RPBE//r2SCAN+rVV10 gives the reaction SiH3Cl(g) → SiH2Cl* + H* (dissociative adsorption) at two neighbouring top atoms (bare Si and bare Si) on hydrogen-passivated silicon (111) surface outside the reaction site (slab model with a 1.15 nm² lateral cell) (remark: not checked against measurements) an adsorption energy prior to reaction, negative for binding of 0.15 eV and an E(product) − E(separated reactants) of -1.98 eV.

r2SCAN+rVV10 gives polar orthorhombic (Pca21) HfO2 with Ca on 3.12% of the cation sites and compensating vacancies on 1.56% of the O sites ((111) film at +3% biaxial strain, one quasi-random Hf31CaO63 cell, uniform polarization reversal with oxygen crossing the cation planes, through Pbcm) a transition-state cell volume normalised by the number of cation sites of 33.89 Å^3 and a theoretical band gap (at the transition state) of 4.03 eV.

r2SCAN predicts that an In atom (bonded to 6 O; to 5 O without the defect; 3.31 Å from the defect) at an O vacancy holding one H (charge -1; as H on metal; the missing O was bonded to 4 Zn; nearest metals Zn at 1.3 Å, Zn at 1.7 Å, Zn at 1.7 Å, Zn at 2.8 Å and In at 3.3 Å) in amorphous In-Zn oxide (In:Zn = 1:3) (remark: not checked against measurements; a learned potential made the glass; it may ionize in a larger cell; metals trap two of the electrons, and in HSE06 such forms are almost never as stable as charge +1; includes a lasting rearrangement of the glass; without the cell's charged background, about 0.2 eV higher per unit of positive charge; with the core hole its sign may differ) has an In 1s binding energy shift in the initial-state approximation, relative to the In mean in the pristine film of 0.01 eV and an initial-state contribution to the In 1s binding energy shift, referenced to the same atom with no defect present of -0.04 eV.

DD-PBE0 on HSE06 geometries predicts that Zn on Ga's site next to Zn on Ga's site in InGaZnO4 (P2/m) (Ga and Zn ordered in rows, charge -1, spin 1/2, about Cs symmetry, nucleus: Zn with 4 O at 1.96 to 2.00 Å, 2.0 Å from the atom with the most spin) has a ⁶⁷Zn quadrupolar coupling constant CQ of 10.6 MHz and an atomic spin population (Voronoi partitioning) of 0.002 electrons.

r2SCAN on r2SCAN+rVV10 geometries gives reacted SiMe3Cl (split into C3H9Si (on O) and Cl (on Zr)) on bare monoclinic ZrO2(-111) (coverage 0.75 per nm²) (remark: other products may be lower) a ΔVL on adsorption with respect to the adsorbate-free substrate of -0.19 eV.

CCSD(T)//ωB97X-D3(BJ) predicts that the gas-phase dissociative electron attachment e⁻ + nPrCOOH → CH3CH2CH2CO2⁻ + H (parent molecule: butyric acid) (remark: not checked against measurements) has a thermochemical reaction threshold ΔE(0 K) of 1.35 eV.

HSE06 predicts that hydrogen interstitial (H_i) in a-In-Ga-Zn-O with In:Ga:Zn = 10:1:1 (average over 4 sites with 1 In around the site) (remark: a learned potential made the glass; probably too shallow; leaves out levels buried in the valence band) has an occupied KS level of H measured from the conduction-band minimum, q = -1 of -1.60 eV.

r2SCAN predicts that an O atom (bonded to 2 In, 1 Ga and 1 Zn; 3.46 Å from the defect) at interstitial H (charge -1; as a hydroxyl; nearest metals Zn at 2.3 Å, Ga at 2.4 Å, Ga at 2.4 Å, In at 2.8 Å and In at 2.9 Å) in a-InGaZnO (In:Ga:Zn = 2:2:1) (remark: not checked against measurements; a learned potential made the glass; it may ionize in a larger cell; metals trap two of the electrons, and in HSE06 such forms are almost never as stable as charge +1; without the cell's charged background, about 0.2 eV higher per unit of positive charge; with the core hole its sign may differ) has an O 1s binding energy shift in the initial-state approximation, relative to the O mean in the pristine film of 0.01 eV and an initial-state contribution to the O 1s binding energy shift, referenced to the same atom with no defect present of -0.48 eV.

r2SCAN-D4//PBE0-D3(BJ) predicts that the gas-phase reaction MoCp(allyl)(CO)2 → MoCp(allyl)(CO) + CO (remark: this method missed its lab check; a ground state's spin is unsure) has a BDE_298 of 228.8 kJ mol⁻¹.

HSE06 gives N on O's site in amorphous In-Ga-Zn oxide (In:Ga:Zn = 2:1:2) (mean over sites) (remark: a learned potential made the glass; not checked against measurements, and a related check on crystals missed) an E(+1/-1) - E_VBM of 1.67 eV.

transition-state theory on rev-vdW-DF2//r2SCAN+rVV10 gives the reaction [C5H7O2]* + MoO2Cl2 → Cl* + [C5H7O2]MoO2Cl* at a full inhibitor layer of acetylacetone (enol) (bound by Hacac → C5H7O2* + ½ H2; 2.7 per nm²) on bare W(110) (1.48 nm² cell, gas at 10 Pa) (remark: not checked against measurements; an unconfirmed saddle; the product can fall back, so it assumes a further step that takes 1 s; the top may be a constrained point on the way into the layer; with estimated vibrations) a log10(net TOF / s⁻¹) at 250 °C, without competing reactions of -14.4, a log10(net TOF / s⁻¹) at 400 °C, without competing reactions of -14.4 and a log10(net TOF / s⁻¹) at 550 °C, without competing reactions of -14.3.

r2SCAN+rVV10 predicts that orthorhombic Pbcn (non-polar) HfO₂ doped with Ta at a 12.5% cation-site fraction, charge balanced by cation vacancies at a 3.12% cation-site fraction (relaxed lattice parameters and positions (zero stress), one Hf₂₇Ta₄O₆₄ SQS, no configurational averaging) has a Ta effective coordination number of 5.5, a mean bond length of tantalum atoms of 1.973 Å, a Hf effective coordination number of 5.8, a mean bond length of hafnium atoms of 2.077 Å, an O effective coordination number of 2.8 and a mean bond length of oxygen atoms of 2.061 Å.

HSE06 (partly with r2SCAN force constants) + T-matrix and Boltzmann transport gives Mo_Al in AlN (defects with charge +1 and 2 unpaired electrons, no phonon scattering by free carriers, mean over crystal directions) (remark: the same calculation in r2SCAN missed its lab check on dopants that give free carriers; the defect's scattering is probably a little low; leaves out scattering by the defect's spin or reorientation) a critical defect density nc for a 10% loss of lattice thermal conductivity (LTC) at 300 K of 2.7e+18 cm⁻³ and a critical defect density nc for a 50% loss of lattice thermal conductivity (LTC) at 300 K of 5.3e+19 cm⁻³.

r2SCAN+rVV10//rev-vdW-DF2 gives the reaction RhH(PF3)3* → Rh(PF3)3* + H* on Si-terminated MnP-type RhSi(011) (axes b < a < c) (remark: this method puts whole depositions too far uphill) a reaction energy with each species adsorbed separately of -0.38 eV.

r2SCAN gives an O atom (bonded to 3 In and 1 Zn; 3.74 Å from the defect) at interstitial H (charge -1; as a hydroxyl; nearest metals In at 2.4 Å, Zn at 2.6 Å, In at 2.8 Å, In at 2.8 Å and In at 3.1 Å) in a-InGaZnO (In:Ga:Zn = 4:1:1) (remark: not checked against measurements; a learned potential made the glass; metals trap two of the electrons, and in HSE06 such forms are almost never as stable as charge +1; includes a lasting rearrangement of the glass; without the cell's charged background, about 0.2 eV higher per unit of positive charge; with the core hole its sign may differ) an O 1s binding energy shift in the initial-state approximation, relative to the O mean in the pristine film of -0.37 eV and an initial-state contribution to the O 1s binding energy shift, referenced to the same atom with no defect present of -0.18 eV.

CCSD(T)//PBE0-D3(BJ) predicts that the gas-phase reaction Al(CH3)ClI → Al(CH3)I + Cl (remark: not checked against measurements) has an enthalpy of reaction at 298 K of 486.9 kJ mol⁻¹.

r2SCAN + Boltzmann transport with a constant mean free path gives Pt₅Ga₃ (Cmmm) (r2SCAN-relaxed structure, c < a < b) (remark: this method missed its lab check; the lattice has imaginary phonons at 295 K in one or more functionals; so anisotropic that a polycrystal's value can lie far from the mean) an ordinary RH (B ∥ a, B → 0, 295 K) of -3.67 ×10⁻¹⁰ m³/C, a low-field ordinary Hall constant at 295 K for a field applied along the b direction (positive if hole-like) of -2.85 ×10⁻¹⁰ m³/C, a low-field ordinary RH (295 K, H ∥ c) of -2.05 ×10⁻¹⁰ m³/C and a 295 K ordinary Hall coeff. (low field, avg. over directions, − for electrons, + for holes) of -2.85 ×10⁻¹⁰ m³/C.

HSE06 gives Ag_Hf in monoclinic HfO₂ (P2₁/c) (total magnetization (μB): 1 for q = +2, 0 for q = +1, metastable minimum for q = +1) (remark: the host also self-traps holes; such barriers missed their lab check, and real ones can be far lower) a classical thermal barrier for hole capture from the 1D configuration-coordinate model, starting charge state +1 of 0.16 eV.

rev-vdW-DF2//r2SCAN+rVV10 predicts that the reaction O-H* + Mo(cht)(CO)3 → O-Mo(CO)3(cht·H)* (Mo(cht)(CO)3 = tricarbonyl(cycloheptatriene)molybdenum) on a-Al₂O₃ (7.2 OH/nm²) (1.11 nm² of surface per supercell) (remark: not checked against measurements; includes a surface proton's move; one patch of a glass that a learned potential made; the slab has a lower form) has an energy change from isolated reactants to adsorbed products, surface annealed of -0.32 eV.

rev-vdW-DF2//r2SCAN+rVV10 gives dichloro(tetramethylethylenediamine)cobalt adsorbed on α-cristobalite SiO2(101) with 4.9 single silanols per nm² (molecular adsorbate, areal density 0.61 nm⁻²) (remark: the same calculation in r2SCAN+rVV10 missed its lab check) a binding energy to the surface (negative if bound) of -1.18 eV.

DD-RSH-CAM gives W_Cd in hexagonal CdS a d_min(W–S), q = +1 of 2.37 Å, a displacement of W from the lattice site in charge state +1 of 0.12 Å, a d_min(W–S), q = 0 of 2.41 Å and a displacement of W from the lattice site in charge state 0 of 0.23 Å.

HSE06 on r2SCAN+rVV10 geometries gives (Sc, Ta):Hf₀.₅Zr₀.₅O₂, antipolar orthorhombic Pbca, Sc/(all cations) = 6.25%, Ta/(all cations) = 6.25% (relaxed lattice parameters and positions (zero stress), one Hf₁₄Zr₁₄Sc₂Ta₂O₆₄ SQS, no configurational averaging) (remark: not checked against measurements) a highest occupied energy level vs. that of the polar Pca2_1 polymorph, aligned on the anions of -0.12 eV and a conduction band minimum relative to that of the polar Pca21 phase (aligned at the anions) of -0.14 eV.

HSE06 on r2SCAN geometries gives InP (F-43m) with C on 3.7% of the P sites (7.3×10²⁰ cm⁻³) (periodic array of neutral dopants, at the undoped r2SCAN+rVV10 lattice, no spin-orbit coupling) (remark: not checked against measurements) a Fermi energy measured down from the top of the valence band in the dopant-free host with as many holes and a uniform neutralizing background of 0.211 eV.

LAK on r2SCAN geometries predicts that an In atom (bonded to 6 O; 2.87 Å from the defect) at interstitial H (charge -1; as a hydroxyl; nearest metals Zn at 2.6 Å, In at 2.8 Å, In at 2.9 Å, In at 3.1 Å and In at 3.1 Å) in a-InGaZnO (In:Ga:Zn = 5:1:3) (remark: such values missed their lab check, which had only other elements; a learned potential made the glass; metals trap two of the electrons, and in HSE06 such forms are almost never as stable as charge +1; includes a lasting rearrangement of the glass) has a ¹¹⁵In C_Q of -189 MHz.

rev-vdW-DF2//r2SCAN+rVV10 predicts that the reaction H(surface) + 1/2 F2(g) → F(surface) + 1/2 H2(g) on Si0.5Ge0.5(100)-(2×1), with one H on each dimer atom, after replacing 0.8 H per nm² by F (1.23 nm² cell) (remark: r2SCAN+rVV10 missed its lab check on metals; one random arrangement of the alloy) has an avg. reaction energy, zero to current coverage of -3.70 eV.

r2SCAN+rVV10 predicts that zinc-blende-type GaN alloyed with In at a cation fraction of 4.17% (relaxed lattice parameters and positions (zero stress), one Ga₄₆In₂N₄₈ SQS, no configurational averaging) has an average Bader charge of Ga of 1.65 e, an average Bader charge of In of 1.56 e and an average Bader charge of N of -1.65 e.

HISS predicts that Cl_C in 4H-SiC (C_h site, net magnetic moment 0 μB at q = +3 and 1 μB at q = +2, not the lowest-energy form but a metastable one at q = +3) (remark: such values missed their lab check) has a photoluminescence linewidth at 0 K for recombination of a valence-band hole with the defect in charge state +2 of 0.48 eV.

LDA + Kubo-Greenwood on PBEsol geometries predicts that Ru₆₅B₃₅ in the amorphous state (rapidly cooled from the melt, vibrations excluded) (remark: the same calculation in r2SCAN missed its lab check on glasses; a learned potential made the glass) has a residual resistivity of 118 μΩ-cm.

r2SCAN+rVV10 gives NO on the fluorinated rutile TiO₂(110) surface carrying 5.2 terminal and 5.2 bridging F atoms per nm² (molecular adsorbate, areal density 0.87 nm⁻²) (remark: the gap nearly closes, so it's sensitive to the cell and method; the surface is metastable, as it has a lower form) a total Bader charge summed over the adsorbate atoms, net of nuclear charge of 0.32 e, a shift in the local vacuum level above the surface upon adsorption of -1.03 eV and an adsorbate magnetic moment, Hirshfeld spin analysis, magnitude of 0.65 Bohr magnetons.

r2SCAN gives a Zn atom (neighbours O at 1.88, 1.94, 1.96 and 2.02 Å; nearest metal Ga at 2.90 Å) in a-InGaZnO (In:Ga:Zn = 3:1:1) (melt-quench model no. 3, without defects) (remark: not checked against measurements; a learned potential made the glass) a Zn 1s binding energy shift in the initial-state approximation, relative to the Zn mean in the pristine film of 0.16 eV.

PBE0-D3(BJ)/SMD//B3LYP-D4 with no outer waters predicts that the aqueous complexation reaction [Sr(H₂O)₉]2+ + NH₃ = [Sr(NH₃)(H₂O)₈]2+ + H₂O (remark: the same calculation in ωB97M-V/SMD missed its lab check; the method's mean absolute error on like measurements is 8.8 log units) has a log K for binding at 25 °C of -0.6.

ωB97M-V//ωB97X-D3(BJ) predicts that gaseous SSF (name: fluorosulfidosulfur) (remark: not checked against measurements) has an adiabatic electron affinity EA_ad of 1.97 eV.